First-principles data

| Compound | Space group | Method | Elastic stiffness constant C44 [GPa] | Poisson's ratio ν_H in the Hill approximation | v_L (polycrystal) [km/s] | S-wave velocity of the polycrystalline material [km/s] | Debye temperature from elastic wave velocities [K] |
|---|---|---|---|---|---|---|---|
| Hf₄Sb₂AsP | P3̄m1 | SevenNet-0 (machine-learned potential) | 56.08 | 0.377 | 3.737 | 1.660 | 201.4 |